the short-circuited Ru(0001)/Pca2_1-Hf₀.₅Zr₀.₅O₂(111)/Ru(0001) heterostructure (6 cation planes thick, ordered alloy, hcp Ru strained to fit the film, abrupt single-domain model, polarization counted from cubic fluorite, with W in place of all the outermost cations and 1 O added for each outermost cation at its top interface, polarized away from the top interface) was studied in RPBE on r2SCAN+rVV10 geometries (remark: not checked against measurements; the film became distorted at an interface), where its electric field across the film thickness (negative when opposing the polarisation) equals 1.4 MV/cm. the gas-phase reaction MoOCl4 + SiH(OSiH3)3 → MoO(Si(OSiH3)3)Cl3 + HCl (second reactant: a molecular model of a hydride; surface modeled: silica) was studied in r2SCAN-D4//ωB97X-D3(BJ) (remark: not checked against measurements; a species has a lower, rearranged form), where its 298 K reaction enthalpy equals 50.9 kJ mol⁻¹. an O vacancy in amorphous In-Ga-Zn oxide (In:Ga:Zn = 3:1:2) (168-atom sample no. 4) was studied in DD-PBE0 + transition-state theory with r2SCAN prefactors (remark: a learned potential made the glass; not checked against measurements; corrected for the glass's own relaxation), where its Ea(D) of the defect (q = +2, 100–400 °C) equals 1.78 eV and its log10 D0 (cm²/s), q = +2, 100–400 °C equals -0.5. the gas-phase abstraction Rh(acac)(cod) + H → Rh(CH3C(O)CHC(CH2)O)(cod) + H2 (acac: acetylacetonate, cod: 1,5-cyclooctadiene) was studied in ωB97X-D3(BJ), where its ΔS‡(298 K, 1 bar) relative to separated reactants on the doublet surface equals -94.5 J/(mol K) and its zero-point energy correction to the activation enthalpy from separated reactants (doublet pathway) equals -6.6 kJ mol⁻¹.